First-principles data

1. monoclinic hafnia (#14), pair made of N in an interstitial position and a substitutional Zr impurity at the Hf site, charge +2, C1 symmetry: DFT (r2SCAN) interatomic distance d_N–O from the defect N, averaged over 2 adjacent O atoms 1.371 Å, total spin moment m_spin 1 Bohr magnetons
2. monoclinic HZO (HfZrO4) (#7), substitutional N impurity at the O site, polar orthorhombic phase, Hf and Zr in alternate (001) planes, charge +3, at a 3-fold site of O, C1 symmetry: DFT (r2SCAN) (remark: the structure may be metastable in r2SCAN) interatomic distance d_N–O from the defect N, averaged over 2 adjacent O atoms 1.451 Å, total spin moment m_spin 0 Bohr magnetons
3. monoclinic zirconium dioxide, N in an interstitial position, charge +3, C1 symmetry: RPBE at r2SCAN's lattice interatomic distance d_N–O from the defect N, averaged over 2 adjacent O atoms 1.283 Å
4. bixbyite In2O3 (Ia-3), interstitial N, charge +2, C1 symmetry: DFT (r2SCAN) interatomic distance d_N–O from the defect N, averaged over 2 adjacent O atoms 1.350 Å, total spin moment m_spin 1 Bohr magnetons
5. monoclinic IGZO (InGaZnO4) (#10), substitutional N impurity at the O site, Ga and Zn ordered in rows, charge +4, C1 symmetry: DFT (r2SCAN) (remark: further local modes may be missing) interatomic distance d_N–O from the defect N, averaged over 2 adjacent O atoms 1.364 Å, total spin moment m_spin 1 Bohr magnetons